Computed values

We ran r²SCAN on interstitial O in amorphous Ga-Zn-O with an Ga/Zn atomic ratio of 1/1 (E_F = E_CBM, μ = ½E(O2)) (remark: a learned potential made the glass; not checked against measurements, and a related check on crystals missed) and found that its σ(E_f) over sites, q = 0 is 0.17 eV and its σ(E_f) over sites, q = -2 is 0.42 eV. When an O atom (bonded to 2 In and 2 Ga at 1.88 to 2.26 Å) in a-In–Ga–Zn–O with cation ratio In:Ga:Zn = 2:3:1 (sample 3, generated by quenching, no defect introduced) is calculated with r2SCAN with semicore states (remark: such values missed their lab check; a learned potential made the glass), the electric quadrupole coupling constant C_Q of the O-17 nucleus is 2.99 MHz. We ran r2SCAN ΔSCF on the Zn-Si pair (Zn_Al–Si_Al) in alpha-Al2O3 (charge 0, atom: Zn with 6 O at 1.91 to 2.25 Å, part of the defect) (remark: such values missed their lab check, which had only other elements) and found that its Zn 2p core-level shift with respect to Zn_Al in the -1 charge state is 0.61 eV, its initial-state term of ΔE_B(Zn 2p) (reference: Zn on the Al site, defect charge -1) is 0.66 eV and its core-hole screening contribution to the Zn 2p binding-energy shift with respect to substitutional Zn_Al with charge -1 is -0.05 eV. We ran HSE on Ru on Cd's site in zinc-blende CdTe (F-43m) (net spin 0 μB at charge +2 and 1 μB at charge +1) (remark: such barriers missed their lab check, and real ones can be far lower) and found that its Marcus activation energy for electron capture by the defect in charge state +2 is 0.89 eV, its ΔE_b for hole capture, q = +1 (classical, from potential energy curves along the configuration coordinate) is 0.01 eV and its non-radiative hole-capture barrier by Marcus theory, starting from charge state +1 is 0.01 eV. When SiH3SiH2SiH2(ads) on Si-terminated t-WSi2(112) with preadsorbed Si (14.5 nm⁻²) (slab cell with a surface area of 1.24 nm²) is calculated with optB88-vdW//rev-vdW-DF2 (remark: the same calculation in rev-vdW-DF2 missed its lab check on clean surfaces; an adsorbed state may be short-lived; the search may have missed a lower arrangement of the layer), the formation energy relative to SiH4(g) and H2(g) is -1.17 eV and the change in adsorption energy relative to the clean surface (positive = weaker binding) is -0.07 eV. We ran ωB97M-V//r2SCAN+rVV10 on the reaction Hf(NH2)2* + F* + NH3(g) → Hf(NH2)3* + HF(g) at a top Hf atom (originally bonded to 6 F) on HfF4(100) surface (1.52 nm² slab cell) (remark: not checked against measurements) and found that its ligand uptake energy (negative = exothermic) is 0.85 eV. When an O atom (bonded to 3 Ga at 1.83 to 1.90 Å) in a-In–Ga–Zn–O with cation ratio In:Ga:Zn = 1:4:1 (sample 4, generated by quenching, no defect introduced) is calculated with LAK on r2SCAN geometries (remark: such values missed their lab check; a learned potential made the glass), the electric quadrupole coupling constant C_Q of the O-17 nucleus is 5.42 MHz. We ran r2SCAN+rVV10//rev-vdW-DF2 on CH3CH2CH2 adsorbed on Si-terminated ZrSi2(021) (axes c < a < b) (remark: the same calculation in rev-vdW-DF2 missed its lab check) and found that its formation energy relative to CH4(g) and H2(g) is 0.93 eV. We ran r2SCAN+rVV10 on the reaction Si-O + CH3OH → Si-OCH3 + H-O of one molecule with one Si-O bond in HfSiO4 glass (one low-TS site: 1.62 Å Si–O bond, target Si with 4 O nearest neighbours, departing O with 1 Si and 2 Hf nearest neighbours at angles of 93° and 171° to the bond, after reaction (product)) (remark: a learned potential made the glass; other bonds change too; the attacked bond doesn't fully break) and found that its atoms-in-molecules (AIM) charge on the Si undergoing attack is 3.24 e, its AIM charge on the departing oxygen atom is -1.46 e, its Bader charge of the oxygen from the molecule is -1.28 e and its QTAIM charge of the transferred H atom is 0.67 e. When indium-doped ZrO2 in the polar Pca2_1 phase, In on 6.25% of cation sites with compensating V_O on 1.56% of O sites (-2% biaxially strained (001) film, disorder represented by a single Zr30In2O63 SQS, concerted polarization flip along the tetragonal pathway) is calculated with r²SCAN (remark: the same calculation in r2SCAN+rVV10 missed its lab check; real films switch at far lower fields), the intrinsic switching field from the maximum slope of the energy path, forward is 8.3 MV/cm and the backward intrinsic coercive field (maximum-slope estimate from the switching path) is 9.2 MV/cm. When outward migration of nitrogen at the Co/Si-terminated (100) surface of CoSi (nitrogen at 1.3 atoms/nm², resurfacing from the most favorable site at most 2.15 Å deep to the most favorable surface site) is calculated with rev-vdW-DF2 (remark: not checked against measurements), the overall activation energy (no ZPE) is 0.64 eV, the zero-point energy correction to the barrier is -0.03 eV and the attempt frequency at 300 °C is 8.5e+12 s⁻¹. We ran r²SCAN on Si on Ga's site next to a vacancy of Ga in InGaZnO4 (P2/m) (with its cations ordered, net spin 1 μB at charge -1 and 0 μB at charge -2, in a metastable form at charge -1) (remark: one charge is never the lowest (negative U); such values missed their lab check) and found that its FWHM at 0 K of the luminescence from electron capture by a centre of charge -1 is 0.38 eV.